{"formula": "MgO", "sg": "Fm-3m", "case": "Cr on Mg's site, charge 0, spin 2, about D4h symmetry", "xc": "r2SCAN on HSE06 geometries", "net spin on all the Cr atoms [electrons]": 3.64, "net spin on all the Mg atoms [electrons]": 0.04, "net spin on all the O atoms [electrons]": 0.32}